DFT results

* NbCo2 (#227), In(Nb) defect, 1-in-8 replacement: MS-B86bl (remark: doubtful: it includes the strain energy of another functional's geometry) substitution energy 0.33 eV
* Ge4Zn2O4Br3Cl (#1): rev-vdW-DF2 me* 0.46 m0
* TaWMo4Al2 (R-3m), (11-20) surface, 8.9 Å film: DFT-PBEsol vacuum work function 4.71 eV
* L21 MnCo2Al(110), thickness t = 6.0 Å: BEEF-vdW (remark: doubtful: it includes the strain energy of another functional's geometry) surface energy σ 2.45 J/m2
* AuIn8(101) (#139), thickness t = 8.2 Å: WC vacuum work function 3.97 eV
* TiW3 (Immm), (010) surface, 8.9 Å film: DFT-PBEsol vacuum work function 4.80 eV
* ScRh2Si(100) (#139), thickness t = 8.2 Å: DFT-PBEsol vacuum work function 3.96 eV
* Ca6Zn5Ga (Cmmm): DFT-r2SCAN cell parameter a 5.147 angstrom, unit-cell edge length b 15.47 angstrom, lattice constant c 7.342 angstrom